Simulation summary

r2SCAN predicts that CsTeO3 in Fm-3m has a net magnetic moment μ of 0.0 Bohr magnetons per atom.

the Bethe-Salpeter equation for an X-ray absorption spectrum (on r²SCAN's bands) predicts that (H₃O)NO₃ in R3 has a X-ray absorption cross section at the first maximum of the nitrogen K edge from the Bethe–Salpeter equation of 7.301 Mb.

r2SCAN gives Cs3CuTiSe4 in P2/c a D_calc of 3.98 g/cm³, a decomposition energy ΔEd (compound minus competing phases) of 14 meV/atom and a crystal binding energy relative to isolated atoms of 3.62 eV per atom.

HSE06 predicts that K2(ClF4)(HF2) in P-1 has a total (electronic + ionic) dielectric constant of 6.

r²SCAN+rVV10, from the Fermi surface predicts that LaPtSi in I41md has an average plasma frequency of 3.04 eV.

r2SCAN predicts that Li₈TeO₆ in R-3 has a formation energy from the elements of -1.8 eV per atom.

PBEsol's harmonic phonons, and in part a learned potential's expansion of a structure that it relaxed and DFT didn't gives CdZnS2 in P-4m2 a zero-point renormalization of the band gap of -85 meV, a band gap shift ΔEg at room temperature with respect to the static-lattice value of -160 meV and a temperature derivative of the energy gap around 300 K of -0.376 meV/K.

r²SCAN+rVV10 predicts that ordered Rb₀.₅Na₀.₅Bi in P4/mmm has a second-highest principal plasma energy divided by the highest of 1.

r2SCAN predicts that AgNbO₃ in Pmc2₁ (remark: without LO-TO splitting) has a maximum zone-center phonon frequency (no LO-TO splitting) of 856 cm⁻¹.

PBEsol gives MoP in I4₁md an electron-phonon-coupling-weighted log-average phonon energy of 25.8 meV, an intrinsic London penetration depth of 53 nm, a ξ0 (clean limit) of 138 nm, a superconducting gap anisotropy on the Fermi surface of 112 % and a product λ⟨ω²⟩ of EPC constant and mean square phonon frequency of 506 meV².

r2SCAN gives Cu₃Al in I4/mmm a spectral width of the hyperbolic region of 0.00 eV, a C*ab of 30, a lightness L* of 78, a colour coordinate a* of 30, a b* color value (+ yellow, − blue) of 3 and a smallest principal value of ħω_p of 8.45 eV.

PBEsol gives PdAg₂ in I4/mmm a net magnetic moment μ of 0.0 Bohr magnetons per atom.

the Bethe-Salpeter equation (on r²SCAN's bands) gives Rb₂AgNbSe₄ in Fddd a total oscillator strength of the lowest bright exciton of 0.11 per nm³, an exciton singlet–triplet splitting of 176.3 meV, a f_osc (first bright exciton, optimal polarization) of 0.3 per nm³, a BSE binding energy of the lowest singlet exciton of 0.794 eV, an energy of the first bright exciton relative to the lowest singlet exciton of 269 meV and an E(first non-dark singlet) − E(S1) of 105 meV.

r2SCAN predicts that ZrAl3-type Pd₃In has a bulk resistivity at room temperature of 9 μΩ·cm.

r2SCAN gives scheelite LuVO₄ a formation energy from the elements of -3.2 eV per atom.

r2SCAN predicts that Dy₃Sc₂S₆ in C2/m has an average volume per atom of 21 Å3/atom.

r2SCAN predicts that HgAl2S4 in Fd-3m has a formation energy from the elements of -1.0 eV per atom.

HSE06+D3 predicts that WMo₂Te₆ in P-6m2 has a formation energy from the elements of -0.2 eV per atom.

r²SCAN+D4 predicts that ZnNbOCl₄ in Cm has a net magnetic moment μ of 0.0 Bohr magnetons per atom.

PBEsol predicts that Mg₃Pd₄Sb₄ in P-43m (wavelength: 633, thickness: 10) has a b* color value (+ yellow, − blue) of 25, a C*ab of 44, a total solar absorptance of a smooth, flat surface of 30 %, a daylight transmittance at a film thickness of 10 nm of 77 %, a spectral width of the hyperbolic region of 0.00 eV and a difference in %R between polarizations (λ = 633 nm) of 0 points.

r2SCAN predicts that Sr₃O₂(O₂) in C2/m has a formation energy from the elements of -2.6 eV per atom.

HSE06 gives IBr2Cl in P21/m a calculated band gap of 2.2 eV.

r²SCAN, of the electrons alone predicts that NaTlAl₂Te₄ in I422 has an optical birefringence of 0.105 and a real part of the refractive index of 2.873.

r2SCAN gives LiPdCu4 in Pmma a formation energy from the elements of -0.1 eV per atom.

r²SCAN+rVV10 gives Hf₃InC₂ MAX phase a calculated band gap of 0.0 eV.

r2SCAN gives PdP₄ in P2₁/c an average volume per atom of 17 Å3/atom.

r2SCAN gives Ba₂Tl₃Sn in P3m1 a bulk resistivity at room temperature of 139 μΩ·cm.

r²SCAN+rVV10 predicts that Bi2BrF7 in Cm has an electric field gradient Vzz at the Br site of 148.87 10²¹ V/m², a field-gradient asymmetry (Vxx − Vyy)/Vzz at the Br nucleus of 0.01, a nuclear quadrupole resonance frequency of ⁷⁹Br of 555.6 MHz and a ⁷⁹Br NQCC of 1111.3 MHz.

PBEsol predicts that ZrZnGa₂ in P4/mmm has a resistivity of a square wire of width 8 nm at room temperature of 22.7 μΩ·cm.

r2SCAN predicts that Cs₂NaGaF₆ in Fm-3m has a net magnetic moment μ of 0.0 Bohr magnetons per atom.

r2SCAN predicts that ordered Ga₀.₂Al₀.₈SbO₄ in I4₁md has a net magnetic moment μ of 0.0 Bohr magnetons per atom.

When LiGaO2 (orthorhombic, point group mm2, Pna21) is measured, the density is 4.187 g/cm³ (single crystal). r2SCAN gives α-LiGaO₂ in R-3m a D_calc of 5.13 g/cm³, a decomposition energy ΔEd (compound minus competing phases) of 38 meV/atom and a crystal binding energy relative to isolated atoms of 4.70 eV per atom.